When a regular Si-O bond near the interface of SiO2 on Si0.75Ge0.25(001) strained to Si (0.8 Å into the amorphous SiO2 from interface 1, total charge 0, reaction: Si-O + H2O → Si-OH + H-O) is calculated with DFT (r2SCAN) (remark: one path at one site in one model; the bonds that change differ from those named; not checked against measurements), the E_IS − E(site⁰) − E(H2O, gas) is -0.21 eV, the saddle-point energy relative to the neutral site and H2O at infinite separation is 1.87 eV and the final-state energy on the reaction path, measured from the unreacted neutral site and isolated H2O is 1.36 eV.